Ir$_{2}$Co$_{2}$NiAl$_{5}$ (P2/m) was studied in r²SCAN, where its atomic volume equals 12.3 Å³ per atom.